r²SCAN's bands with HSE06's correction to the gap (with spin-orbit coupling) gives Tl2CdSnSe4 (I-42m) (temperature: 300, doping: 20) a computed band gap with SOC (negative for band overlap) of 0.88 eV.
r²SCAN's bands with HSE06's correction to the gap (with spin-orbit coupling) gives orthorhombic SnCaBa (Pnma, no. 62) (temperature: 300, doping: 20) a computed band gap with SOC (negative for band overlap) of 0.59 eV.
DFT (r2SCAN) predicts that NaCuSnSe2 (P4/nmm) (temperature: 300, doping: 20) has a computed band gap with SOC (negative for band overlap) of 0.43 eV.
r²SCAN's bands with HSE06's correction to the gap (with spin-orbit coupling) predicts that rhombohedral Ag₃Cs₃Sb₂ (R-3m, no. 166) (temperature: 600, doping: 20) has a computed band gap with SOC (negative for band overlap) of 1.81 eV.
r²SCAN's bands with HSE06's correction to the gap (with spin-orbit coupling) gives TaRhSn (F-43m) (temperature: 900, doping: 20) a computed band gap with SOC (negative for band overlap) of 1.52 eV.